Computed values

compound & space group & system & theory & remark & distance from the B atom to its nearest neighbour, S (charge +5) [Å] & displacement of the B atom from the lattice site (charge +5) [Å] & distance from the B atom to its nearest neighbour, S (charge +3) [Å] & displacement of the B atom from the lattice site (charge +3) [Å] & distance from the B atom to its nearest neighbour, Zn (charge 0) [Å] & displacement of the B atom from the lattice site (charge 0) [Å] \\
\hline
ordered ZnSe0.25S0.75 & P-43m, no. 215 & B-on-S substitution (B_S), ordered alloy & HSE & this charge state isn't settled & 1.82 & 2.84 & 1.84 & 2.37 & 2.16 & 0.09 \\